Simulation summary

the study of adsorption in HSE06 (starting from r2SCAN+rVV10's structures) gives the CoSbS(010) surface (Pca21) an adsorption energy E_ads of CO calculated with the HSE06 hybrid functional of -1.45 eV.

a calculation of Ce³⁺'s light (r2SCAN+U ΔSCF and a learned potential's force constants) predicts that La3Si6N11 (P4bm) (site: La1) has a width of each of the two Ce³⁺ emission bands at 300 K of 268 meV.

r²SCAN gives Sc6Nb2C7H (Fm-3m) a density ρ of 4.66 g/cm3, an energy of cohesion of 6.51 eV/atom and a Fermi-level density of states of 0.129 per eV per atom.

PBEsol gives HfTaMoBi (I4/mmm) a cell volume per atom of 22 Å3/atom.